the reaction Al(dmap)(CH3)* → Al(dmap)* + CH3* on Al-terminated NiAl(100) (dmap: 1-dimethylamino-2-propoxide) was studied in RPBE//rev-vdW-DF2 (remark: no saddle was found on the path), where its ΔE_max of the proposed path vs. adsorbed reactant equals 0.36 eV.
Within optB88-vdW//rev-vdW-DF2, the reaction SiI* → I* + Si* on Si/Ti-terminated C54-TiSi2(131) (axes a < b < c) (remark: the same calculation in rev-vdW-DF2 missed its lab check; no saddle was found on the path) is found to have a ΔE_max of the proposed path vs. adsorbed reactant of 0.00 eV.
Within optB88-vdW//rev-vdW-DF2, the reaction AlH3(N(CH3)3)* → AlH3* + N(CH3)3* on Al-terminated RuAl(100) precovered with 3.1 (Cp) per nm² (1.61 nm² surface supercell) (remark: the same calculation in rev-vdW-DF2 missed its lab check on clean surfaces' barriers; no saddle, and the path may rise further) is found to have a ΔE_max of the proposed path vs. adsorbed reactant of 0.83 eV and a maximum energy along the proposed reaction path, relative to the gas-phase reactant of -0.46 eV.
the reaction MoO2(acac)2* → MoO(acac)2* + O* on Mo(321) precovered with 7.8 O per nm² (1.67 nm² cell, acac: acetylacetonate) was studied in RPBE//rev-vdW-DF2 (remark: the barrier may be far too high, as the top wasn't joined to the reactant; no saddle, as the path falls straight to the products), where its ΔE_max of the proposed path vs. adsorbed reactant equals 1.29 eV and its maximum energy along the proposed reaction path, relative to the gas-phase reactant equals 0.46 eV.
the reaction Co(Me-amd)2* → Co(Me-amd)* + Me-amd* on Si-terminated CoSi2(111) precovered with 2.0 Me-amd per nm² (1.49 nm² cell, Me-amd: N,N'-dimethylacetamidinate) was studied in optB88-vdW//rev-vdW-DF2 (remark: the same calculation in rev-vdW-DF2 missed its lab check on clean surfaces' barriers; the layer rearranges into a higher form than its reference, and a lower one may exist; no saddle was found on the path), where its ΔE_max of the proposed path vs. adsorbed reactant equals 0.12 eV and its maximum energy along the proposed reaction path, relative to the gas-phase reactant equals -2.64 eV.
the reaction IrCl(CO)3* → IrCl(CO)2* + CO* on Si-terminated IrSi(011) (axes b < a < c) precovered with 7.6 I per nm² (1.57 nm² surface supercell) was studied in rev-vdW-DF2 (remark: this method missed its lab check on clean surfaces' barriers; no saddle was found on the path), where its ΔE_max of the proposed path vs. adsorbed reactant equals 0.71 eV and its maximum energy along the proposed reaction path, relative to the gas-phase reactant equals 0.12 eV.
I loss from SiBr2I2* to give SiBr2I* and I* on the Si-terminated (210) facet of TiSi (axis convention b < c < a) was studied in r2SCAN+rVV10//rev-vdW-DF2 (remark: the same calculation in rev-vdW-DF2 missed its lab check; an adsorbate has partly split; it probably has a faster way to split; no saddle, as the path falls straight to the products; further bonds break past the saddle), where its ΔE_max of the proposed path vs. adsorbed reactant equals 0.11 eV.
Within r2SCAN+rVV10//rev-vdW-DF2, the reaction TiBr4* → TiBr3* + Br* on Al-terminated γ-TiAl(110) precovered with 3.7 CH3CH(CH2)CH3 per nm² (1.37 nm² surface supercell) (remark: the same calculation in rev-vdW-DF2 missed its lab check on clean surfaces' barriers; the surface itself rearranges; the energy of spin polarization is rev-vdW-DF2's; the program warned about an electronic state; an adsorbed state may be short-lived; the layer rearranges into a higher form than its reference, and a lower one may exist; may include a further rebuilding of the surface; getting through the layer probably has a higher barrier; no saddle, as the path falls straight to the products; the slab's lower magnetic state isn't used) is found to have a ΔE_max of the proposed path vs. adsorbed reactant of 0.00 eV.
Within r2SCAN+rVV10//rev-vdW-DF2, the reaction Ru(chd)(CO)3* → Ru(chd)(CO)2* + CO* on Ru(10-11) (chd: 1,3-cyclohexadiene) (remark: the same calculation in rev-vdW-DF2 missed its lab check; no saddle, as the path falls straight to the products) is found to have a ΔE_max of the proposed path vs. adsorbed reactant of 0.29 eV and a maximum energy along the proposed reaction path, relative to the gas-phase reactant of -4.93 eV.
the reaction Al(CH3CH(CH2)CH3)3Br* → Al(CH3CH(CH2)CH3)3* + Br* on Al-terminated D023-ZrAl3(110) was studied in optB88-vdW//rev-vdW-DF2 (remark: the same calculation in rev-vdW-DF2 missed its lab check; no saddle was found on the path; a reactant or product has no intact minimum), where its ΔE_max of the proposed path vs. adsorbed reactant equals 0.20 eV.